First-principles data

C15H14N2O2S in P-1 by r2SCAN+rVV10 => occupation n_2p per C atom 2.7, carbon 2p band centre (filled states only, valence band top at zero) -5.18 eV, occupation n_1s per H atom 0.7, hydrogen 1s band centre (filled states only, valence band top at zero) -6.18 eV, occupation n_2p per O atom 4.4, oxygen 2p band centre (filled states only, valence band top at zero) -4.37 eV
HoTiSi (holmium titanium silicide) in P4/nmm by r2SCAN meta-GGA => occupation n_5d per Ho atom 2.1, centre of gravity of the occupied Ho 5d states with respect to the Fermi energy -1.86 eV, occupation n_3d per Ti atom 2.9, centre of gravity of the occupied Ti 3d states with respect to the Fermi energy -1.36 eV, occupation n_3p per Si atom 3.3, centre of gravity of the occupied Si 3p states with respect to the Fermi energy -2.36 eV
Ba9In4H (barium indium hydride) in I4/m by r2SCAN meta-GGA => occupation n_5p per Ba atom 6.0, centre of gravity of the occupied Ba 5p states with respect to the Fermi energy -14.30 eV, occupation n_5s per In atom 1.7, centre of gravity of the occupied In 5s states with respect to the Fermi energy -4.78 eV, occupation n_5p per In atom 3.4, centre of gravity of the occupied In 5p states with respect to the Fermi energy -0.66 eV
C12H8Cl2N4Pd in P2_1/c by r2SCAN+rVV10 => occupation n_4d per Pd atom 8.7, palladium 4d band centre (filled states only, valence band top at zero) -1.94 eV, occupation n_2p per C atom 2.4, carbon 2p band centre (filled states only, valence band top at zero) -5.53 eV, occupation n_2p per N atom 3.3, nitrogen 2p band centre (filled states only, valence band top at zero) -4.64 eV
BaRhS2 (barium rhodium sulfide) in Cmcm by r2SCAN+rVV10 => occupation n_5p per Ba atom 6.0, centre of gravity of the occupied Ba 5p states with respect to the Fermi energy -12.75 eV, occupation n_4d per Rh atom 8.0, centre of gravity of the occupied Rh 4d states with respect to the Fermi energy -2.21 eV, occupation n_3p per S atom 4.9, centre of gravity of the occupied S 3p states with respect to the Fermi energy -3.11 eV
Mg2MnF6 (magnesium manganese fluoride) in P-31m by r2SCAN+U => occupation n_3d per Mn atom 5.1, manganese 3d band centre (filled states only, valence band top at zero) -1.31 eV, occupation n_2p per F atom 5.8, fluorine 2p band centre (filled states only, valence band top at zero) -3.92 eV
K2AsHF6 in P1 by r2SCAN meta-GGA => occupation n_1s per H atom 0.3, hydrogen 1s band centre (filled states only, valence band top at zero) -6.20 eV, occupation n_2p per F atom 5.6, fluorine 2p band centre (filled states only, valence band top at zero) -3.02 eV
Li3Dy2HoSe6 in C2/m by r2SCAN meta-GGA => occupation n_5d per Dy atom 1.8, occupation n_5d per Ho atom 1.8, occupation n_4p per Se atom 4.9, selenium 4p band centre (filled states only, valence band top at zero) -1.89 eV
Pd2GaSb (palladium gallium antimonide) in P2_1/c by r2SCAN meta-GGA => occupation n_5s per Sb atom 1.6, centre of gravity of the occupied Sb 5s states with respect to the Fermi energy -9.75 eV, occupation n_5p per Sb atom 3.2, centre of gravity of the occupied Sb 5p states with respect to the Fermi energy -3.97 eV
Zr4InSnC2 (zirconium indium tin carbide) in P-6m2 by r2SCAN meta-GGA => occupation n_4d per Zr atom 2.9, centre of gravity of the occupied Zr 4d states with respect to the Fermi energy -2.63 eV, occupation n_5s per In atom 1.2, centre of gravity of the occupied In 5s states with respect to the Fermi energy -5.27 eV, occupation n_5p per In atom 2.2, centre of gravity of the occupied In 5p states with respect to the Fermi energy -2.27 eV
EuTaO4 in C2/c by r2SCAN meta-GGA => occupation n_5d per Eu atom 1.1, europium 5d band centre (filled states only, valence band top at zero) -3.23 eV, occupation n_4f per Eu atom 6.2, europium 4f band centre (filled states only, valence band top at zero) -0.91 eV, occupation n_5d per Ta atom 2.4, tantalum 5d band centre (filled states only, valence band top at zero) -3.74 eV
ScAu3Al in C2/m by r2SCAN meta-GGA => occupation n_3d per Sc atom 2.0, centre of gravity of the occupied Sc 3d states with respect to the Fermi energy -2.84 eV, occupation n_5d per Au atom 9.6, centre of gravity of the occupied Au 5d states with respect to the Fermi energy -5.32 eV, occupation n_3p per Al atom 2.6, centre of gravity of the occupied Al 3p states with respect to the Fermi energy -3.98 eV
In8As (indium arsenide) in I4/mmm by r2SCAN meta-GGA => occupation n_4p per As atom 3.4, centre of gravity of the occupied As 4p states with respect to the Fermi energy -2.76 eV
NaSr2MnH6 in Fm-3m by r2SCAN meta-GGA => occupation n_3d per Mn atom 6.4, manganese 3d band centre (filled states only, valence band top at zero) -0.49 eV, occupation n_1s per H atom 1.5, hydrogen 1s band centre (filled states only, valence band top at zero) -4.29 eV
Ta5Sb (tantalum antimonide) in Cmmm by r2SCAN meta-GGA => occupation n_5d per Ta atom 4.1, centre of gravity of the occupied Ta 5d states with respect to the Fermi energy -2.07 eV, occupation n_5s per Sb atom 1.4, centre of gravity of the occupied Sb 5s states with respect to the Fermi energy -11.09 eV, occupation n_5p per Sb atom 3.5, centre of gravity of the occupied Sb 5p states with respect to the Fermi energy -4.67 eV
LaPd2BiSb in P4/nmm by r2SCAN meta-GGA => occupation n_5p per Sb atom 3.5, centre of gravity of the occupied Sb 5p states with respect to the Fermi energy -3.41 eV